Simulation summary

1. AlB2-type lutetium diboride (P6/mmm): LDA (VWN) electronic DOS in a window of about ±0.2 eV centered on the Fermi energy 0.292 states/eV per atom, mean Fermi velocity ⟨v_F⟩ 6.809 10⁵ m/s